DFT results

With DFT-PBEsol, we obtain for Nb2FeGa3 (P63/mmc, No. 194) an a-axis length of 5.028 Å and a lattice parameter c of 7.848 Å.

Calculations on weberite-type Na2Te2O7 with Hartree-Fock yield a computed largest Eg near the Fermi energy of 11.37 eV and a computed gap between the highest occupied and lowest unoccupied levels of 11.37 eV.